compound, space group, theory, highest polar longitudinal optical phonon frequency [cm-1]
monoclinic YBO3, -, r²SCAN, 1199
Ba4AgAuO6, Cmcm, r²SCAN, 607
orthorhombic CaPdP2O7, "Imma, #74", r²SCAN, 1277
monoclinic Ba2EuNbO6, "C2/c, #15", r2SCAN and HSE06, 754
tetragonal Li2RuF6, "P42/mnm, #136", r2SCAN and HSE06, 674
Bi2CuO4, P4/ncc, PBEsol+U, 547
tetragonal Sr3Mn2O6, "I4/mmm, #139", r2SCAN+U and HSE06, 731
orthorhombic Zn2PdO4, "Imma, #74", r²SCAN, 664
rhombohedral TlDyS2, "R-3m, #166", r2SCAN and r2SCAN+rVV10, 291
orthorhombic Na5WO4N, "Cmc21, #36", r²SCAN, 971
monoclinic HfZr2S6, "C2/m, #12", r2SCAN and r2SCAN+rVV10, 345
U2O(PO4)2, Cmce, r2SCAN+U and HSE06, 1250
rhombohedral Sb2TeSe2, "R3m, #160", r2SCAN and r2SCAN+rVV10, 195
tetragonal HgZnTe2, "P-4m2, #115", r2SCAN and r2SCAN+rVV10, 186
monoclinic Ca5Si2N6, "C2/c, #15", r²SCAN, 946
Sr2ScNbO6, C2/m, r²SCAN, 754